DFT results

Task: estimate the r²SCAN+rVV10 result for an N atom (bonded to 2 H and N, and to W of the surface; one of 2 alike) of intact adsorbed N2H4 on clean W(110) surface (coverage 0.88 per nm²).
Answer: bond length N-H 1.02 Å, bond length N-N 1.46 Å, bond length N-W (to the surface) 2.28 Å and height above the adsorbate-free surface's top heavy atom 2.2 Å

Task: estimate the DFT-LDA result for Sr2ZrO4 in the Ruddlesden-Popper structure ((001) film at -2% biaxial strain, space group Pbca, the ideal Ruddlesden-Popper cell's axes a ≤ b, single domain at 0 K and fixed strain) (remark: not checked against measurements).
Answer: mean static permittivity 22.6, static permittivity normal to the film 14.2, static permittivity along a 26.7, static permittivity along b 26.7 and static permittivity along c 14.2

Q: What does HSE06 on r²SCAN+rVV10 geometries give for a substrate-free TiO2 film (tetragonal rutile, P42/mnm) with (110) orientation and 6 layers of cations (bare) (remark: this method missed its lab check; the k-mesh can miss a band edge)?
A: The ionisation energy (from the bulk band edge, mean of both faces) is 8.21 eV.

Q: What does HSE06 on r²SCAN+rVV10 geometries give for HfO2:Zr in the polar orthorhombic phase at 50% cation substitution, the dopants filling adjacent (010) cation planes in turn (stress-free, Hf16Zr16O64 cell, lowest unconstrained path found for polarization reversal in 32 formula units)?
A: The calculated band gap (at the transition state) is 5.74 eV.

Task: estimate the HSE06 (relaxed in HSE06) result for a substitutional fluorine impurity (F_O) in amorphous Ga2O3 (at an O site originally bonded to Ga at 1.82 Å, Ga at 1.84 Å, Ga at 1.89 Å, Fermi level at the conduction band minimum, against ½F2 and ½O2) (remark: a learned potential made the glass; not checked against measurements; one site in one model).
Answer: formation energy (charge +1) 0.72 eV

Task: estimate the r²SCAN+rVV10 result for the band of the rock of CH3 bonded to Si (mixed with the motion of the slab's own bonds; the higher in wavenumber of 2 such; 3 modes per cell) at the reacting site after the step C-H* + SiMe3(NMe2) → C-SiMe3* + HNMe2 on H/diamond(111) (one H on each outermost C) (0.9 nm² cell) (remark: not checked against measurements; the product may have lower forms; less sure, as it couples to atoms that were held).
Answer: infrared intensity (per cell, field normal to the surface) 31 km/mol

Q: What does HSE give for an O vacancy near the interface of amorphous Al2O3 on amorphous In3GaZn2O8 (2.6 Å into the amorphous In3GaZn2O8 from interface 1, at a site bonded to 3 In + 1 Zn) (remark: one site in one model; a metastable level; the glass itself may hold the carrier; not converged with the cell's size; this method missed its lab check)?
A: The transition level above valence band of amorphous In3GaZn2O8 (+1/0) is 2.02 eV, the transition level below conduction band of amorphous In3GaZn2O8 (+1/0) is 0.25 eV, the transition level above valence band of amorphous Al2O3 (+1/0) is 1.86 eV and the transition level below conduction band of amorphous Al2O3 (+1/0) is 3.58 eV.

Task: estimate the ωB97M-V/SMD//B3LYP-D4 with no outer waters result for aqueous-phase [Co(C7H6N2)(H2O)5]2+ (octahedral, quartet, ligand bound by 1 ring N, protonated at ring N; ligand, in any protonation state: benzimidazole).
Answer: HOMO energy -8.986 eV, LUMO energy (may be a diffuse state) 0.411 eV, continuum solvation energy -834.8 kJ/mol and dipole moment (about the center of mass) 16.55 D

Q: What does rev-vdW-DF2 give for atomic P adsorbed on Si-terminated hexagonal MoSi2(10-11)?
A: The shortest bond from adsorbate P to surface Si is 2.32 Å and the shortest bond from adsorbate P to surface Mo is 2.72 Å.

Task: estimate the r²SCAN-D4//PBE0-D3(BJ) result for the gas-phase reaction AsH2Ph → AsH2 + Ph (remark: not checked against measurements).
Answer: bond dissociation enthalpy at 298 K 280.9 kJ/mol

Q: What does a collision-limit estimate on CCSD(T)//PBE0-D3(BJ) give for the gas-phase reaction Y(vinyl)Cl2 → YCl2 + vinyl (remark: not checked against measurements)?
A: The log10 of an upper bound on the high-pressure rate constant in s⁻¹ (200 °C) is -19.5, the log10 of an upper bound on the high-pressure rate constant in s⁻¹ (300 °C) is -12.8 and the log10 of an upper bound on the high-pressure rate constant in s⁻¹ (400 °C) is -8.2.

Task: estimate the ωB97M-V//ωB97X-D3(BJ) result for gaseous WCp⁺ (quintet, cation of: (cyclopentadienyl)tungsten) (remark: the singlet is spin-contaminated, so the true gap may differ much; a ground state's spin is unsure; the ion may have a lower form).
Answer: electronic energy of the singlet relative to the quintet 0.17 eV

Task: estimate the HSE06 (partly with r²SCAN force constants) + T-matrix and Boltzmann transport result for Te substituting for C in 4H-SiC (4H polytype, quasi-cubic (k) C site, charge +2, no free-carrier scattering, 1e20 defects/cm³) (remark: the same calculation in r2SCAN missed its lab check on dopants that give free carriers; the defect's scattering is probably a little low; from a small supercell, whose images affect the defect strongly).
Answer: mean phonon-defect scattering rate from the force-constant change alone (2 THz) 0.095 ns⁻¹, mean phonon-defect scattering rate from the force-constant change alone (3 THz) 0.54 ns⁻¹, mean phonon-defect scattering rate from the force-constant change alone (4 THz) 2.1 ns⁻¹, mean phonon-defect scattering rate from the force-constant change alone (6 THz) 95 ns⁻¹, mean phonon-defect scattering rate from the force-constant change alone (8 THz) 140 ns⁻¹ and mean phonon-defect scattering rate from the force-constant change alone (12 THz) 110 ns⁻¹

Task: estimate the PBEsol on HSE06 geometries result for the model's 2 O atoms bonded to one Al, one Ga and one Zn in the amorphous InGaZn4O7 in a stack of a-Al2O3 on a-InGaZn4O7 (remark: atoms' shifts narrowly missed their lab check; one small model of the interface).
Answer: mean initial-state O 1s binding-energy shift (relative to the mean line inside the amorphous InGaZn4O7) -0.70 eV, lowest initial-state O 1s binding-energy shift (relative to the mean line inside the amorphous InGaZn4O7) -1.14 eV and highest initial-state O 1s binding-energy shift (relative to the mean line inside the amorphous InGaZn4O7) -0.25 eV

Q: What does rev-vdW-DF2 give for TiF adsorbate on Al-terminated γ-TiAl (110)?
A: The shortest bond from adsorbate Ti to surface Ti is 2.65 Å, the shortest bond from adsorbate Ti to surface Al is 2.78 Å and the Ti-F bond length within the adsorbate is 1.79 Å.

Q: What does HSE give for a pair made of a H interstitial defect and antisite O on the N sublattice in Si2N2O (Cmc2_1, orthorhombic) (charge -1, spin 1/2, about C1 symmetry, nucleus: Si with 1 H at 1.47 Å, 1 O at 1.66 Å, 2 N at 1.80 to 1.81 Å and 1 Si at 2.48 Å, 2.48 Å from the atom with the most spin) (remark: this charge is never the stable one; the isotropic part lacks core polarization)?
A: The principal ²⁹Si hyperfine value (smallest in size) is 18.3 MHz, the principal ²⁹Si hyperfine value (middle in size) is 19.5 MHz and the principal ²⁹Si hyperfine value (largest in size) is -27.6 MHz.